Computed values

* Mn4PtPd2Ni3 (P4mm): HSE (remark: doubtful: it relaxed to a cell whose proportions differ from the given one's by over 8%) calculated electronic band gap 0.0 eV
* C<sub>4</sub>H<sub>9</sub>NO<sub>2</sub>Se (P-1), under 1.5 GPa pressure: PET-OMat-S+D3(BJ) (machine-learned potential) V/N 8 Å³/atom
* Mg<sub>2</sub>GdPt<sub>9</sub> (R-3m): HSE (remark: doubtful: it includes the strain energy of another functional's geometry) formation enthalpy -0.7 eV atom⁻¹
* PbBeZnSe3 (P3m1): HSE volumetric mass density 5.734 g/cm3, average nearest-neighbor distance ⟨d<sub>NN</sub>⟩ 2.433 Å, a 3.928 Å, c-axis length 11.24 Å, average Be-site bond length (4 nearest neighbors) 2.328 Å